PET-OMAD-S (machine-learned potential) gives the scandium platinum phosphide ScPtP in P-6m2 a min. optical phonon freq. at Γ (imag. as negative) of 24.05 cm^-1.
PET-OMat-S (machine-learned potential) gives K2Li2SeTe in P4mm (+2.4% uniaxial strain along [110]) a min. optical phonon freq. at Γ (imag. as negative) of 77.02 cm^-1.